Simulation summary

Zr₄Fe₂N [Fd3̄m] by DFT-r2SCAN → Zr 4d PDOS at E_F (states/eV/Zr atom) 0.62, Fe 3d PDOS at E_F (states/eV/Fe atom) 0.84, N 2p PDOS at E_F (states/eV/N atom) 0.063
Y₄SiCSb [Cmcm] by DFT-r2SCAN → Sb quadrupolar coupling magnitude 131 MHz, highest pure quadrupole resonance frequency of antimony 39.3 MHz